Calculated properties

Calculations on C2H3ClCuN in Pnma with HSE06 yield a calculated band gap of 4.27 eV.
Calculations on CuF6Rb2Tl in Fm-3m with HSE06 yield a calculated band gap of 0.77 eV.
Calculations on Ni2Pd in I4/mmm with HSE06 yield a calculated band gap of 0.00 eV.
With r2SCAN, we obtain for B3ScV in Cmcm a calculated band gap of 0.00 eV.
With r2SCAN, we obtain for Sc6As2Se3S in C2/m a calculated band gap of 0.00 eV.
Experimentally, BaTiO3 (perovskite) has a band gap of 3.4 eV (thermal gap (electron-hole ionisation enthalpy), extrapolated to 0 K). Calculations on BaTiO3 (barium titanate) in C2/m with HSE06 yield a calculated band gap of 5.35 eV.
With HSE06, we obtain for Cl2HgIn2 in P2_1/m a calculated band gap of 0.00 eV.
With HSE06, we obtain for ClIN2Sr4 in R-3m a calculated band gap of 2.87 eV.